Simulation summary

Within r2SCAN+rVV10, K$_2$U$_2$SnSe$_6$ (C2/m, #12) is found to have a nearest neighbours (U–Se) of 2.84 Å, a nearest neighbours (Sn–Se) of 3.00 Å and a nearest neighbours (K–Se) of 3.30 Å.